Simulation summary

BaSrBiTaO6 [Cm]
functional: MACE-MPA-0 (machine-learned potential)
highest zone-centre vibration of the computed cell: 713.6 cm⁻¹

Hg3Ga3Te2SeI3 [P31m]
functional: HSE06+D3
highest zone-centre vibration of the computed cell: 257.1 cm⁻¹
energy of mixing from HgGaTeI and HgGaSeI in the P3m1 structure: -1.097 meV/atom

zinc(II) selenide [P6422]
functional: PET-MAD-S 1.6 (machine-learned potential)
highest zone-centre vibration of the computed cell: 228.5 cm⁻¹

BaPb2Te3 [Immm]
functional: PBEsol
highest zone-centre vibration of the computed cell: 139.7 cm⁻¹

NiPt2Co [P4/mmm]
functional: EAM (force field)
highest zone-centre vibration of the computed cell: 245.1 cm⁻¹

Ga2SbAs [Cm]
functional: MACE-MPA-0 (machine-learned potential)
highest zone-centre vibration of the computed cell: 228.0 cm⁻¹
energy of mixing from GaAs and GaSb in the P63mc structure: 27.34 meV/atom

RbCuAg2TeSe [Cm]
functional: PBEsol
highest zone-centre vibration of the computed cell: 298.1 cm⁻¹
energy of mixing from RbCu3TeSe and RbAg3TeSe in the P3m1 structure: -4.646 meV/atom
hole mass (harmonic mean over directions): 0.481 m_e
shear modulus (Hill average): 8.73 GPa
Young's modulus (Hill average): 21.88 GPa
Poisson's ratio (Hill average): 0.254

vanadia [P-1], at 6 GPa
functional: HSE06
highest zone-centre vibration of the computed cell: 1089 cm⁻¹

CdHg3SSe2Te [Cm]
functional: r²SCAN
highest zone-centre vibration of the computed cell: 253.8 cm⁻¹
energy of mixing from Cd4SSe2Te and Hg4SSe2Te in the I-42m structure: 3.228 meV/atom

Ag2BiAsO6 [C2]
functional: r²SCAN
highest zone-centre vibration of the computed cell: 639.5 cm⁻¹

Sc3RuLi2 [P4/mmm]
functional: HSE06
remark: doubtful
highest zone-centre vibration of the computed cell: 339.4 cm⁻¹

In2PBi [I-42d]
functional: PBEsol
highest zone-centre vibration of the computed cell: 299.6 cm⁻¹